First-principles data

Q: What does r2SCAN+rVV10 give for Zn2TeSe (P3m1)?
A: The net spin moment is 0.00 μB/atom.

Task: estimate the r2SCAN+rVV10 result for kermesite (Sb2OS2).
Answer: net spin moment 0.00 μB/atom

Q: What does r²SCAN give for SrAg4Si2 (Cmmm)?
A: The net spin moment is 0.00 μB/atom.

Q: What does r²SCAN give for Zr2CO (C2/c)?
A: The net spin moment is 0.00 μB/atom.